At the binary-encounter-Bethe (BEB) theory on G0W0 levels//ωB97X-D3(BJ) level, gaseous InCl2(NEtMe) (name: dichloro(ethylmethylamido)indium) (remark: this method missed its lab check) shows a maximum total electron-impact ionization cross section of 22.0 Å².

According to binary-encounter-Bethe (BEB) theory on Hartree-Fock orbitals with an ωB97M-V threshold, gaseous ZnCl2(C2H4) (name: dichloro(ethylene)zinc) (remark: this method missed its lab check) has a maximum total electron-impact ionization cross section of 13.5 Å².

According to binary-encounter-Bethe (BEB) theory on G0W0 levels//ωB97X-D3(BJ), gaseous Pt(CO)2(NCMe) (name: (acetonitrile)dicarbonylplatinum) (remark: not checked against measurements) has a maximum total electron-impact ionization cross section of 19.4 Å² and an electron energy at the ionization cross section maximum of 82 eV.

At the binary-encounter-Bethe (BEB) theory on G0W0 levels//ωB97X-D3(BJ) level, gaseous CoI(CO)2 (name: dicarbonyliodocobalt) (remark: not checked against measurements) shows a maximum total electron-impact ionization cross section of 14.7 Å² and an electron energy at the ionization cross section maximum of 82 eV.

At the binary-encounter-Bethe (BEB) theory on G0W0 levels//ωB97X-D3(BJ) level, gaseous B2Br4 (name: diboron tetrabromide) (remark: this method missed its lab check) shows a maximum total electron-impact ionization cross section of 20.3 Å².

At the binary-encounter-Bethe (BEB) theory on Hartree-Fock orbitals with an ωB97M-V threshold level, gaseous GaMe3(PMe3) (name: trimethyl(trimethylphosphine)gallium) (remark: this method missed its lab check) shows a maximum total electron-impact ionization cross section of 24.6 Å².

At the binary-encounter-Bethe (BEB) theory on G0W0 levels//ωB97X-D3(BJ) level, gaseous GeMe(OH)2 (name: dihydroxo(methyl)germanium) (remark: this method missed its lab check) shows a maximum total electron-impact ionization cross section of 10.6 Å².